Simulation summary

formula; space group; case; method; workfunction [eV]
tetragonal Y2IrIn(1 1 0) surface; P4/mmm; 12.1 Å thick; vdW-DF3-opt1; 3.7
VPt; P4/mmm; (110) surface, 5.7 Å film; WC; 4.8
monoclinic TiMo8(1 0 0) surface; C2/m; 12.0 Å thick; PBEsol; 4.1
RuPdP; F-43m; (110) surface, 9.8 Å film; PBEsol; 4.8
monoclinic Pd8Au2Te(1 1 0) surface; C2/m; 11.6 Å thick; PBEsol; 5.0
orthorhombic HfAu4Ga(1 0 0) surface; Cmmm; 4.9 Å thick; TASK; 4.2
hexagonal Fe3Al(10-11) surface; P63/mmc; 9.0 Å thick; PBEsol; 4.3
TiTaMn; -; slab cut parallel to the (110) plane, t ≈ 11 Å, outermost Mn atoms replaced with Hf; r2SCAN; 4.1
hexagonal RhNi3(10-10) surface; P63/mmc; 8.8 Å thick; TM; 4.9
tetragonal TiTa8(1 0 0) surface; I4/mmm; 14.7 Å thick; r2SCAN; 3.8
tetragonal MgHf2Ir3(1 0 1) surface; P4/mmm; 12.0 Å thick; HSE06; 3.5
monoclinic Ta3Nb2VC6(0 1 0) surface; C2/m; 9.3 Å thick; HSE06; 3.8